Calculations on interstitial H in cubic antiperovskite Ca3GeO with hybrid DFT (HSE06) (remark: further charges may be stable) yield a (+/-) charge transition level above the VBM of 0.41 eV and a (+/-) charge transition level below the CBM of 0.07 eV. With hybrid DFT (HSE06), we obtain for interstitial S in Bi2TeS2 (space group R3m) (remark: further charges may be stable) a (4+/2+) charge transition level above the VBM of 0.54 eV, a (4+/2+) charge transition level below the CBM of 0.62 eV, a (2+/0) charge transition level above the VBM of 0.56 eV and a (2+/0) charge transition level below the CBM of 0.60 eV. Calculations on Sn replacing In in cubic indium oxide (8a site at (0, 0, 0)) with r²SCAN with HSE06 band edges (remark: further charges may be stable; Its formation energy is below zero at every Fermi level, so either the crystal takes up this defect in bulk, or a competing phase that would limit it isn't listed) yield a (+/0) charge transition level above the VBM of 2.57 eV. With hybrid DFT (HSE06), we obtain for Nd on Ge's site in Ge2TeSe (space group R3m) (site 3a at 0 0 0.17) (remark: 4f levels left out) a (+/-) charge transition level above the VBM of 0.12 eV, a (+/-) charge transition level below the CBM of 0.34 eV, a (-/3-) charge transition level above the VBM of 0.27 eV and a (-/3-) charge transition level below the CBM of 0.18 eV. With DFT (r2SCAN), we obtain for interstitial Cu in a-La–Al–O (20 at.% La, 20 at.% Al and 60 at.% O) (mean across sites) (remark: the same calculation in HSE06 failed its lab check; a learned potential made the glass) a (3+/2+) charge transition level above the VBM of 0.04 eV and a (3+/+) charge transition level above the VBM of 0.47 eV. Calculations on Mn on Hf's site in Hf3O3N2 (space group Cm) (site 2a at 0.73 0 0.88) with r²SCAN with HSE06 band edges yield a (3+/2+) charge transition level above the VBM of 0.49 eV, a (3+/2+) charge transition level below the CBM of 4.06 eV, a (2+/+) charge transition level above the VBM of 0.57 eV and a (2+/+) charge transition level below the CBM of 3.98 eV. With r²SCAN with HSE06 band edges, we obtain for V on Zr's site in cubic BaZrO3 (space group Pm-3m) a (+/0) charge transition level above the VBM of 2.56 eV, a (+/0) charge transition level below the CBM of 2.13 eV, a (0/-) charge transition level above the VBM of 3.07 eV, a (0/-) charge transition level below the CBM of 1.62 eV, a (-/2-) charge transition level above the VBM of 3.91 eV and a (-/2-) charge transition level below the CBM of 0.78 eV. Calculations on Se on Sb's site in Sb2Se3 (space group C2/m) (site 4i at 0.11 0 0.45) with hybrid DFT (HSE06) yield a (+/-) charge transition level above the VBM of 0.28 eV and a (+/-) charge transition level below the CBM of 0.55 eV. Calculations on interstitial Zn in Zn3BeS4 (space group I-42m) with r²SCAN with HSE06 band edges (remark: further charges may be stable) yield a (2+/0) charge transition level above the VBM of 2.82 eV and a (2+/0) charge transition level below the CBM of 1.18 eV. Calculations on Ga on the La site in La2GaN3 (space group #15) (Wyck. 8f, x/a = 0.24, y/b = 0.21, z/c = 0.85) with hybrid DFT (HSE06) yield a (0/2-) charge transition level above the VBM of 2.11 eV and a (0/2-) charge transition level below the CBM of 0.52 eV. With hybrid DFT (HSE06), we obtain for interstitial H in platinum disulfide (space group #166) a (+/0) charge transition level above the VBM of 1.44 eV, a (+/0) charge transition level below the CBM of 0.64 eV, a (0/-) charge transition level above the VBM of 1.60 eV and a (0/-) charge transition level below the CBM of 0.48 eV. Calculations on a vacant O site in zircon lutetium orthovanadate with r²SCAN with HSE06 band edges (remark: further charges may be stable) yield a (2+/+) charge transition level above the VBM of 3.28 eV and a (2+/+) charge transition level below the CBM of 1.20 eV. With hybrid DFT (HSE06), we obtain for O on Sb's site in half-Heusler ScPtSb (space group F-43m) a (-/2-) charge transition level above the VBM of 0.47 eV, a (-/2-) charge transition level below the CBM of 0.47 eV, a (2-/3-) charge transition level above the VBM of 0.69 eV and a (2-/3-) charge transition level below the CBM of 0.25 eV. With hybrid DFT (HSE06), we obtain for the O self-interstitial in cristobalite-type boron arsenate (space group #82) a (-/2-) charge transition level above the VBM of 4.94 eV and a (-/2-) charge transition level below the CBM of 1.92 eV. With r²SCAN with HSE06 band edges, we obtain for interstitial B in RbNa2BO3 (space group Pmmn) (remark: further charges may be stable) a (3+/+) charge transition level above the VBM of 1.69 eV, a (3+/+) charge transition level below the CBM of 3.16 eV, a (+/0) charge transition level above the VBM of 2.86 eV, a (+/0) charge transition level below the CBM of 1.99 eV and a (0/-) charge transition level below the CBM of 0.20 eV. Calculations on interstitial H in BiScTe3 (space group R3m) with DD-RSH-CAM yield a (+/-) charge transition level above the VBM of 0.78 eV and a (+/-) charge transition level below the CBM of 0.46 eV.